Calculated properties

alpha′-Ag₃In (+1.12% shear strain between [001] and [110]) was studied in DFT-r2SCAN, where its lowest optical phonon at the zone centre (negative if imaginary) equals 88.92 cm⁻¹.
Within DFT-r2SCAN, HfTi₃N₂ (space group Imma) is found to have a lowest optical phonon at the zone centre (negative if imaginary) of 55.87 cm⁻¹.
Within DFT-PBEsol, BaSr2Al3Sn3H3 (space group R3) is found to have a lowest optical phonon at the zone centre (negative if imaginary) of 70.11 cm⁻¹.
NiCu₂ (space group I4/mmm) (-2.4% uniaxial strain along [110]) was studied in PET-OMAD-S (machine-learned potential), where its lowest optical phonon at the zone centre (negative if imaginary) equals 146.6 cm⁻¹.
Within EAM (force field), AgAl₄ (space group R3̄m) is found to have a lowest optical phonon at the zone centre (negative if imaginary) of 57.24 cm⁻¹.
Within DFT (LDA), SrZnSb (space group C2/m) is found to have a lowest optical phonon at the zone centre (negative if imaginary) of 78.10 cm⁻¹.
MgSeO4 (space group I-4) (+1.5% biaxial strain in the (001) plane) was studied in DFT-PBEsol, where its lowest optical phonon at the zone centre (negative if imaginary) equals 93.65 cm⁻¹, its mean electronic relative permittivity equals 2.190, its long-wavelength refractive index (mean over directions) equals 1.480 and its birefringence (extraordinary less ordinary index) equals 0.001.
Within DFT-HSE06, FrRb2TaO4 (space group I-42m) is found to have a lowest optical phonon at the zone centre (negative if imaginary) of -33.57 cm⁻¹.